First-principles data

PET-MAD-S 1.6 (machine-learned potential) run on 9R elemental lithium, +2% strain along the [0001] axis, no transverse cell relaxation (remark: without LO-TO splitting) finished: highest phonon wavenumber at q = 0 (without LO–TO splitting) = 260 cm-1
PBE run on alpha-cristobalite aluminium orthophosphate finished: formation energy per atom = -2.7 eV/atom; vs measured: AlPO4 (phase not stated): formation enthalpy -1733.8 kJ/mol (single crystal, 298 K)
revPBE run on AlBiO₃ (R3m, rhombohedral) finished: volume = 12 Å³/atom
LDA run on HfPtS₄ (P2/m, monoclinic) finished: hole conductivity effective mass (directional harmonic mean) = 0.592 m_e
PBEsol run on InN₃ScY (P3m1, trigonal), ε_biax = -1.6% in the (112̄0) plane finished: volume = 12 Å³/atom
LDA run on AuAlSe2 (Pmn21), -1.2% uniaxial strain along [100] finished: theoretical minimum direct band gap = 0.284 eV
r2SCAN+D3(BJ) run on Mg2GeSnO6 (Cc), +1% biaxial strain in the (100) plane finished: hole conductivity effective mass (directional harmonic mean) = 5.075 m_e
PBE run on MoW2 (P-3m1) finished: theoretical energy gap = 0.0 eV
PBEsol run on FeCoB2 (Pmn21), +2% biaxial strain in the (001) plane finished: a = 3.047 angstrom, lattice constant b = 5.346 angstrom, cell length c = 3.871 angstrom, crystal density = 7.183 g cm⁻³, average nearest-neighbor distance = 1.957 angstrom, shortest bond length from B to its first coordination sphere = 1.829 angstrom
PBE run on GeMgO₆SiZn (R3, rhombohedral), (0001) plane strained biaxially by +3%, remaining dimensions unchanged finished: average in-plane stress (σ_xx + σ_yy)/2 (tensile > 0) = 13.41 GPa
LDA run on GeIn₂S (R3m, rhombohedral) (remark: without LO-TO splitting) finished: highest phonon wavenumber at q = 0 (without LO–TO splitting) = 241 cm-1
LDA run on Pb₂ZrTiO₆ (lead zirconate titanate 50/50) (I4/m, tetragonal), (001) plane strained biaxially by +3%, remaining dimensions unchanged finished: hole conductivity effective mass (directional harmonic mean) = 0.636 m_e, strain energy = 26.48 meV per atom, average in-plane stress (σ_xx + σ_yy)/2 (tensile > 0) = 10.83 GPa